Simulation summary

Compound	Symmetry	System	Theory	Remark	Result
rhombohedral CeIr3	R-3m, No. 166	-	GGA-PBEsol	-	density of electronic states g(E) within roughly 0.4 eV on either side of the Fermi level 1.498 states/eV per atom
Mn6Pd5Ni	Immm	-	GGA-PBEsol	not the ground state	density of electronic states g(E) within roughly 0.4 eV on either side of the Fermi level 0.580 states/eV per atom; spin polarisation of the electronic states near the Fermi level -40.68 %; largest local spin magnetic moment μ_spin 3.866 μ_B
trigonal C6Ge2Si5Sn3	P3m1, No. 156	(0001) biaxial strain, ε = +0.8%	HSE	-	density of electronic states g(E) within roughly 0.4 eV on either side of the Fermi level 0.083 states/eV per atom
MnPd11	Immm	no spin	mBEEF	-	density of electronic states g(E) within roughly 0.4 eV on either side of the Fermi level 1.519 states/eV per atom
NpCo2Si2	I4/mmm	-	GGA-PBEsol	-	density of electronic states g(E) within roughly 0.4 eV on either side of the Fermi level 1.636 states/eV per atom; largest local spin magnetic moment μ_spin 3.281 μ_B
orthorhombic Se5Ta	Cmcm, No. 63	(100) biaxial strain, ε = +0.5%	optB88-vdW	-	density of electronic states g(E) within roughly 0.4 eV on either side of the Fermi level 0.355 states/eV per atom
tetragonal CrHg3	I4/mmm, No. 139	-	HSE	not the ground state	density of electronic states g(E) within roughly 0.4 eV on either side of the Fermi level 0.330 states/eV per atom; maximum phonon frequency at Γ (simulation cell) 114.5 cm-1; largest local spin magnetic moment μ_spin 4.463 μ_B
tetragonal Ge3Pu	P4/mmm, No. 123	-	GGA-PBEsol	-	density of electronic states g(E) within roughly 0.4 eV on either side of the Fermi level 1.185 states/eV per atom; largest local spin magnetic moment μ_spin 4.569 μ_B
monoclinic AsPb	C2/m, No. 12	-	HSE	-	density of electronic states g(E) within roughly 0.4 eV on either side of the Fermi level 0.132 states/eV per atom
orthorhombic Hg2MgPb3Te6	Cmmm, No. 65	under 4 GPa	r²SCAN	-	density of electronic states g(E) within roughly 0.4 eV on either side of the Fermi level 0.249 states/eV per atom
monoclinic Pb6Se5	C2/m, No. 12	-	r²SCAN	-	density of electronic states g(E) within roughly 0.4 eV on either side of the Fermi level 0.173 states/eV per atom
orthorhombic Cu2Ga3NiSc2Zr	Imm2, No. 44	-	r²SCAN	-	density of electronic states g(E) within roughly 0.4 eV on either side of the Fermi level 0.452 states/eV per atom; energy relative to the Amm2 ordering -0.978 meV/atom
SrMg2Ir4Si4	I-42m	-	r²SCAN	-	density of electronic states g(E) within roughly 0.4 eV on either side of the Fermi level 0.369 states/eV per atom
cubic ordered Ta2.75Nb0.25Cr	Pm-3m, No. 221	uniaxial strain ε = -2% along [111]	GGA-PBEsol	-	density of electronic states g(E) within roughly 0.4 eV on either side of the Fermi level 1.191 states/eV per atom; strain energy per atom 2.068 meV/atom; uniaxial normal stress (compression negative) -2.526 GPa
monoclinic Co2Ga4IrPd	C2, No. 5	-	r²SCAN	-	density of electronic states g(E) within roughly 0.4 eV on either side of the Fermi level 0.337 states/eV per atom; spin polarisation of the electronic states near the Fermi level 8.57 %; largest local spin magnetic moment μ_spin 1.291 μ_B; energy relative to the R-3m ordering 3.422 meV/atom
trigonal NbPt3S3Se5	P3m1, No. 156	-	HSE06+D3(BJ)	-	density of electronic states g(E) within roughly 0.4 eV on either side of the Fermi level 0.208 states/eV per atom
Ni9GeSb2	P4/mmm	-1% uniaxial strain along [001]	GGA-PBEsol	-	density of electronic states g(E) within roughly 0.4 eV on either side of the Fermi level 0.691 states/eV per atom; strain energy per atom 0.668 meV/atom; uniaxial normal stress (compression negative) -1.782 GPa
orthorhombic Co6CuTi5	Immm, No. 71	-	vdW-DF-C09	-	density of electronic states g(E) within roughly 0.4 eV on either side of the Fermi level 0.897 states/eV per atom
NdRh6Ge4	P-6m2	at 16 GPa	LAK	-	density of electronic states g(E) within roughly 0.4 eV on either side of the Fermi level 0.345 states/eV per atom
tetragonal AsLa4S7	P-4m2, No. 115	-	DFT-LDA	-	density of electronic states g(E) within roughly 0.4 eV on either side of the Fermi level 0.181 states/eV per atom
TiCo6Al6	Immm	-	BEEF-vdW	-	density of electronic states g(E) within roughly 0.4 eV on either side of the Fermi level 1.055 states/eV per atom; spin polarisation of the electronic states near the Fermi level -34.58 %; largest local spin magnetic moment μ_spin 0.619 μ_B
triclinic C12H8Br2AuN4	P-1, No. 2	-	N12	doubtful: a missing or small moment may come from starting with too little spin, or none	density of electronic states g(E) within roughly 0.4 eV on either side of the Fermi level 0.104 states/eV per atom
cubic O12ReU3	Im-3m, No. 229	-	HSE	doubtful	density of electronic states g(E) within roughly 0.4 eV on either side of the Fermi level 0.209 states/eV per atom; spin polarisation of the electronic states near the Fermi level 86.92 %
trigonal Ba3FeO9Sn2	P-3m1, No. 164	under 10 GPa	r²SCAN	-	density of electronic states g(E) within roughly 0.4 eV on either side of the Fermi level 0.094 states/eV per atom; spin polarisation of the electronic states near the Fermi level 98.98 %; largest local spin magnetic moment μ_spin 3.450 μ_B